compound; symmetry; system; expt.; functional; remark; result
Y4BNS2; P2/m; -; -; PET-OMat-S (machine-learned potential); -; bulk modulus 98 GPa
Sb4O2S2TeSe; Cm; -; -; HSE06+D3(BJ); -; lowest optical phonon at the zone centre (negative if imaginary) 24.58 cm⁻¹
Al1 Br6 Rb1; P1; -; -; r2SCAN+D3(BJ)-ATM; -; "mean electronic relative permittivity 2.771; long-wavelength refractive index (mean over directions) 1.665"
P1 Sr1; Immm; -; -; PET-OMat-S (machine-learned potential); -; lowest optical phonon at the zone centre (negative if imaginary) 111.9 cm⁻¹
F6 Sc1 Tl1; R-3; under an applied pressure of 10 GPa; -; DFT-PBEsol; -; lowest optical phonon at the zone centre (negative if imaginary) 42.60 cm⁻¹
In1 Pd4 Sn1 Zn2; P4/mmm; -; -; DFT (LDA); -; density of states within about 0.2 eV of the Fermi level 0.365 states/eV per atom
Ag1 Cu3; P-6m2; -; -; DFT-r2SCAN; -; calculated band gap 0.00 eV
V2AlC MAX phase; -; (10-10) biaxial strain, ε = -0.5%; -; DFT-HSE06; -; volume 11.5 Å³ per atom
Ag1 Li1 S1; Cmme; -; -; SCAN; -; volume 18.9 Å³ per atom
Hf2 Sn1; Cmmm; (100) biaxial strain, ε = +1%; -; DFT-r2SCAN; -; "density of states within about 0.2 eV of the Fermi level 0.630 states/eV per atom; energy relative to the unstrained cell 1.788 meV/atom; mean in-plane stress, positive in tension 1.327 GPa"
Mg3HgS4; P-43m; -; -; DFT (LDA); without LO-TO splitting; highest zone-center phonon 355 cm⁻¹
Ge1 I4 In2; C2/m; -; -; DFT-PBEsol; -; lowest optical phonon at the zone centre (negative if imaginary) 25.54 cm⁻¹
Bi1 Rh1 Se1; P213; -; -; HISS; -; calculated smallest direct gap 1.284 eV
chalcopyrite CuBSe2; -; uniaxial strain ε = -4.5% along [001]; -; PET-OMAD-S+D3(BJ) (machine-learned potential); -; "energy relative to the unstrained cell 7.913 meV/atom; uniaxial stress, positive in tension -3.371 GPa"
Ga4TeS3H4; P1; -; -; rMS-RPBEl; -; hole mass (harmonic mean over directions) 0.318 m_e
Ir3 Ru1; I4/mmm; -; -; DFT-PBEsol; -; volume 13.9 Å³ per atom
Mn2FeSi; P4/mmm; on the lattice of Mn2FeZn; -; DFT-PBEsol; -; "mean distance to the nearest neighbour 2.472 Å; mean distance from the Si site to its 14 nearest neighbours 2.635 Å"
As3 Ga2 In2 Sb1; P3m1; -; -; GFN1-xTB (tight binding); without LO-TO splitting; highest zone-center phonon 247 cm⁻¹
Ta2AlC MAX phase; P63/mmc; +2.4% biaxial strain in the (10-10) plane; -; PET-OMAD-S (machine-learned potential); -; lowest optical phonon at the zone centre (negative if imaginary) 54.38 cm⁻¹
As1 In5 N2 P1 Sb1; Cm; -; -; DFT-PBEsol; -; volume 22.5 Å³ per atom
B2 Cl3 I3; P-6; under an applied pressure of 1.5 GPa; -; rVV10; without LO-TO splitting; highest zone-center phonon 879 cm⁻¹
cubic CsO4Cl; -; -; -; SevenNet-l3i5 (machine-learned potential); without LO-TO splitting; highest zone-center phonon 1002 cm⁻¹
Bi1 H2 S4 Sb1; Cm; -; -; rVV10; doubtful; hole mass (harmonic mean over directions) 0.536 m_e
MgRuSi2O6; C2/m; -; -; DFT-PBEsol; -; electron effective mass 2.20 electron masses
Ag1 Al1 Ni1 Ti1; F-43m; -; -; optB88-vdW; -; volume 14.7 Å³ per atom
Ba1 Cu2 Se1 Te3 Ti1; P1; -; -; r2SCAN+D3(BJ)-ATM; -; formation energy -0.87 eV per atom
C2 Ti1 V1; P63/mmc; -; -; MACE-MPA-0 (machine-learned potential); -; "shear modulus (Hill average) 193.5 GPa; Young's modulus (Hill average) 484.9 GPa; elastic constant C11 595.0 GPa; elastic constant C12 179.4 GPa; elastic constant C13 226.0 GPa; elastic constant C33 496.3 GPa"
Gd2Mn2Si5Ge; Amm2; -; -; PET-OMat-S (machine-learned potential); -; "shear modulus (Hill average) 52.44 GPa; Young's modulus (Hill average) 135.2 GPa; Poisson's ratio (Hill average) 0.289; longitudinal speed of sound in a polycrystal 5.315 km/s; transverse speed of sound in a polycrystal 2.893 km/s; elastic Debye temperature 374.5 K"
Be2 Se1 Te1; I-42d; (100) biaxial strain, ε = +1.5%; -; DFT-r2SCAN; -; "lattice constant c 10.97 Å; density 4.625 g/cm³; mean distance to the nearest neighbour 2.316 Å; shortest distance from Te to its first shell of neighbours 2.444 Å; longest distance from Te to its first shell of neighbours 2.449 Å; strain normal to the (100) plane -1.167 %"
MgCd2HgTe4; P-42m; at 2 GPa; -; MACE-MPA-0 (machine-learned potential); without LO-TO splitting; highest zone-center phonon 238 cm⁻¹
zinc-blende MgSe; F-43m; +0.75% biaxial strain in the (111) plane; unstrained MgSe (cubic): density = 4.2 g/cm³; DFT-r2SCAN; -; "lattice constant a 5.957 Å; density 3.245 g/cm³; mean distance to the nearest neighbour 2.574 Å; shortest distance from Mg to its first shell of neighbours 2.574 Å; longest distance from Mg to its first shell of neighbours 2.582 Å; strain normal to the (111) plane -0.570 %"
Ge1 Li1 Ru1 Ta1; F-43m; -; -; DFT-r2SCAN; -; volume 14.1 Å³ per atom